Compound; Space group; System; Method; Remark; Result; measured
CrSi2-type TaGe2; -; -; the Boltzmann equation for a metal (on r2SCAN's electron-phonon coupling, with PBEsol's spin-orbit correction); -; "300 K mean free path of conduction electrons 5.5 nm; phonon-limited electrical resistivity at 300 K 43.52 uOhm cm; line resistivity at 8 nm linewidth and 300 K (square cross-section, r2SCAN with any spin-orbit coupling correction) 56.6 uOhm cm; electron Drude lifetime τ_D at T = 300 K from r2SCAN, with spin–orbit correction if any 7.8 fs; ratio of worst-direction to best-direction resistivity in r2SCAN, after any SOC correction 1.08; electrical resistivity due to phonon scattering at 300 K in the direction of highest conductivity (r²SCAN plus any spin-orbit coupling correction) 41.33 uOhm cm"; resistivity 70.5 μΩ cm (298 K)
orthorhombic HfTiGe4; F222, #22; spin-orbit: if heavy; the Boltzmann equation for a metal (r2SCAN, scaled by Ziman's formula, with PBEsol's spin-orbit correction); -; r2SCAN Ziman electron-phonon resistivity at 77 K, SOC-corrected where applicable 2.39 uOhm cm; -
monoclinic ZnCo2O4; P2/m, #10; -; r2SCAN, Reuss's bound at 300 K; -; B_R (300 K, r2SCAN) 156.3 GPa; -
hexagonal Hf2Mo3Si; P63/mmc, #194; -; r²SCAN; -; "ρ_calc 10.85 g/cm3; decomposition energy (negative if stable) 88 meV atom⁻¹; crystal binding energy relative to isolated atoms 6.08 eV per atom; Fermi-level density of states 0.70 per eV per atom"; -
trigonal PbBiTe4 (01-13); P-3m1, #164; -; r²SCAN; -; surface energy per unit area 0.29 J/m²; -
trigonal NaNpSbO6; P312, #149; -; r²SCAN; -; formation enthalpy -2.18 eV per atom; -
trigonal CuMg2Se6; P-3, #147; -; r2SCAN+rVV10; -; compression modulus 61 GPa; -
rock-salt AlN; -; -; r2SCAN+rVV10; -; "lattice contribution to the thermal conductivity along a at 300 K (Boltzmann transport, r2SCAN functional) 79.38 W/m-K; BTE-calculated b-direction phonon thermal conductivity κ_ph at 300 K in r2SCAN 79.38 W/m-K; lattice contribution to the c-axis thermal conductivity at 300 K from Boltzmann transport theory at the r2SCAN level 79.38 W/m-K; phonon mean free path at 50% cumulative lattice thermal conductivity at 300 K (BTE, r2SCAN) 67.9 nm; r2SCAN-BTE orientationally averaged lattice thermal conductivity at 300 K in the isotopically pure limit 79.43 W/m-K; four-phonon contribution to the total scattering rate of heat-carrying phonons at 300 K (BTE, r2SCAN) 5.5 %"; "AlN (P63mc): thermal conductivity 180 W/(m K) (substrate ceramic); AlN (hexagonal, P63mc): thermal conductivity 285 W/(m K)"
SmWO3N; P-1; -; r²SCAN; -; "ρ_calc 8.29 g/cm3; decomposition energy (negative if stable) 31 meV atom⁻¹"; -
monoclinic K2InGaSn4; P21, #4; -; r2SCAN+rVV10; -; compression modulus 37 GPa; -
monoclinic Cr2TiV2O10; P21/m, #11; -; r2SCAN+U; the magnetic order is undecided; "largest atomic magnetic moment 2.42 μ_B; spontaneous magnetization 0.00 T; energy of the lowest non-ferromagnetic order relative to the ferromagnetic state -6 meV per magnetic atom"; -
monoclinic Sm3VO7; C2/m, #12; -; r²SCAN; -; compression modulus 96 GPa; -